Calculated properties

compound, symmetry, theory, result
Zn3Pd4Sr2Ge, "P-4m2, no. 115", r2SCAN meta-GGA, 4d orbital population per Pd atom (occupied states) 9.6; occupied Pd 4d band centre relative to EF -3.17 eV; 3d orbital population per Zn atom (occupied states) 10; occupied Zn 3d band centre relative to EF -7.30 eV; 4s orbital population per Ge atom (occupied states) 1.6; occupied Ge 4s band centre relative to EF -8.63 eV
T2-phase Ta5GeB2, -, r2SCAN meta-GGA, 5d orbital population per Ta atom (occupied states) 4.0; occupied Ta 5d band centre relative to EF -2.40 eV; 4s orbital population per Ge atom (occupied states) 1.2; occupied Ge 4s band centre relative to EF -9.84 eV; 4p orbital population per Ge atom (occupied states) 3.0; occupied Ge 4p band centre relative to EF -3.80 eV
ScCuS2, "Pnma, no. 62", r2SCAN meta-GGA, "3d orbital population per Cu atom (occupied states) 9.7; copper 3d band centre (filled states only, valence band top at zero) -2.09 eV; 3d orbital population per Sc atom (occupied states) 1.7; 3p orbital population per S atom (occupied states) 4.9; sulfur 3p band centre (filled states only, valence band top at zero) -3.47 eV"
Na2TlLaBr6, R3, r2SCAN+rVV10, "6s orbital population per Tl atom (occupied states) 2.0; thallium 6s band centre (filled states only, valence band top at zero) -3.19 eV; 6p orbital population per Tl atom (occupied states) 0.8; 5d orbital population per La atom (occupied states) 1.6; 4f orbital population per La atom (occupied states) 0.2; lanthanum 4f band centre (filled states only, valence band top at zero) -1.16 eV"
TiAg3, P4/nmm, r2SCAN meta-GGA, 3d orbital population per Ti atom (occupied states) 2.9; occupied Ti 3d band centre relative to EF -1.30 eV; 4d orbital population per Ag atom (occupied states) 9.9; occupied Ag 4d band centre relative to EF -4.86 eV
WTe2 (tungsten ditelluride), "C2/m, no. 12", r2SCAN+rVV10, 5d orbital population per W atom (occupied states) 5.1; occupied W 5d band centre relative to EF -2.78 eV; 5s orbital population per Te atom (occupied states) 1.8; occupied Te 5s band centre relative to EF -11.51 eV; 5p orbital population per Te atom (occupied states) 4.1; occupied Te 5p band centre relative to EF -3.29 eV
AlCu5Si, "Cmcm, no. 63", r2SCAN meta-GGA, 3d orbital population per Cu atom (occupied states) 9.7; occupied Cu 3d band centre relative to EF -3.87 eV; 3p orbital population per Al atom (occupied states) 2.8; occupied Al 3p band centre relative to EF -4.06 eV; 3p orbital population per Si atom (occupied states) 3.4; occupied Si 3p band centre relative to EF -4.71 eV
NiFe3Mo6N2, "P21, no. 4", r2SCAN meta-GGA, 4d orbital population per Mo atom (occupied states) 5.1; occupied Mo 4d band centre relative to EF -3.04 eV; 3d orbital population per Fe atom (occupied states) 6.6; occupied Fe 3d band centre relative to EF -2.92 eV; 3d orbital population per Ni atom (occupied states) 8.8; occupied Ni 3d band centre relative to EF -2.16 eV